Simulation summary

Crystal; Space group; Method; Mean atomic volume [A^3/atom]
Nb₅Mn₄Co; P4/mmm; PET-OMat-S (machine-learned potential); 14.5
Hf3TiTa4Si4; Amm2; BEEF-vdW; 17.6
SrPdO₃; P6₃/mmc; PBEsol; 13.4
HfNb2In; P4/mmm; AM05; 19.1